Formula & System & Theory & Remark & Effective formation energy with chemical potentials set by the stoichiometric bulk crystal at 300 °C [eV] \\
\hline
the Si vacancy on Si/W-terminated C11b WSi2(110) & ideal cut & RPBE & not checked against measurements; this ideal face wouldn't be stable in equilibrium; may not be converged with the cell's size & 1.21 \\